Computed values

Ni9Mn2Hf (I4/mmm) (I4/mmm atomic arrangement with 56% mixed pairs) was studied in PET-OMat-S (machine-learned potential), where its relative energy E_rel (reference: P4/mmm ordering) equals 9.202 meV per atom.

LaAg2AlPb (I4mm) (I4mm order with 50% unlike pairs) was studied in N12 (remark: doubtful: it includes the strain energy of another functional's geometry), where its relative energy E_rel (reference: P4/mmm ordering) equals -15.01 meV per atom.

ZnAu6Sc (Cm) was studied in HSE06 (remark: doubtful: it includes the strain energy of another functional's geometry), where its relative energy E_rel (reference: P4/mmm ordering) equals 0.695 meV per atom.

Ir4NbMg3 (Cmmm) was studied in PET-OMat-S (machine-learned potential), where its relative energy E_rel (reference: P4/mmm ordering) equals 6.224 meV per atom.

PdRu3Sc4 (Cmmm) was studied in GAM (remark: doubtful), where its relative energy E_rel (reference: P4/mmm ordering) equals -9.467 meV per atom.